DFT (r2SCAN) predicts that m-ZrO2 (P21/c) (clamped to the polar phase's (001) plane at +3% biaxial strain, in its own lowest orientation) (remark: not checked against measurements) has a calculated band gap of 4.21 eV.